Calculated properties

bare Cu(111), surface Cu atom (bonded to 9 Cu, and to Hf of the adsorbate; 0.3 Å below the adsorbate-free surface's top heavy atom) beside intact adsorbed HfBr4, coverage 1.14 per nm² by r²SCAN ΔSCF on r²SCAN+rVV10 geometries (remark: its lab check passed, but had no case like this) → core-level Cu 2p3/2 binding energy (from the Fermi level, calibrated to one measured line) 933.37 eV, core-level Cu 2p3/2 binding-energy shift (relative to the substrate's own line) 0.57 eV, initial-state part of the Cu 2p3/2 shift (relative to the substrate's own line) 0.86 eV, final-state (screening) part of the Cu 2p3/2 shift (relative to the substrate's own line) -0.29 eV